GaSe (gallium(II) selenide), freestanding sheet
functional: PBEsol+D3(BJ)
E_vac − E_CBM: 3.72 eV